First-principles data

harmonic transition-state theory on rev-vdW-DF2 predicts that CH₃CH₂CH₃* → CH₃CH₂CH₂* + H* on Ru(0001) (remark: this method missed its lab check on barriers) has a log10 of the forward rate constant in s⁻¹ (200 °C) of 6.9, a log10 of the forward rate constant in s⁻¹ (300 °C) of 7.9, a log10 of the forward rate constant in s⁻¹ (400 °C) of 8.5, a log10 of the backward rate constant in s⁻¹ (300 °C, per site at unit coverages) of 5.6 and a log10 of the reaction probability per collision from the gas (300 °C) of -3.8.

harmonic transition-state theory on RPBE//rev-vdW-DF2 predicts that HCOOH* → HCOO* + H* on Mo(110) precovered with 7.1 F/nm² (in-plane cell area 1.12 nm²) (remark: the layer rearranges into a higher form than its reference, and a lower one may exist; further bonds break past the saddle) has a log10 of the forward rate constant in s⁻¹ (200 °C) of 6.6, a log10 of the forward rate constant in s⁻¹ (300 °C) of 7.7, a log10 of the forward rate constant in s⁻¹ (400 °C) of 8.6 and a log10 of the backward rate constant in s⁻¹ (300 °C, per site at unit coverages) of 0.6.

harmonic transition-state theory on optB88-vdW//rev-vdW-DF2 predicts that the surface step IrF* + H* → Ir* + HF* on the Ir(111) surface (remark: the same calculation in rev-vdW-DF2 missed its lab check on barriers; the saddle is only one stage's, and another may be higher; DFT didn't follow the whole path) has a log10 of the forward rate constant in s⁻¹ (200 °C, per site at unit coverages) of -2.6, a log10 of the forward rate constant in s⁻¹ (300 °C, per site at unit coverages) of 0.1, a log10 of the forward rate constant in s⁻¹ (400 °C, per site at unit coverages) of 2.0 and a log10 of the backward rate constant in s⁻¹ (300 °C, per site at unit coverages) of 11.6.

harmonic transition-state theory on rev-vdW-DF2 gives the reaction RhO(MeCp)* → RhO* + (MeCp)* on Rh(111) (remark: this method missed its lab check on barriers; close to its periodic image, so may depend on the cell's size; DFT didn't follow the whole path) a log10 of the forward rate constant in s⁻¹ (200 °C) of 5.0, a log10 of the forward rate constant in s⁻¹ (300 °C) of 6.1, a log10 of the forward rate constant in s⁻¹ (400 °C) of 7.0 and a log10 of the backward rate constant in s⁻¹ (300 °C, per site at unit coverages) of 8.0.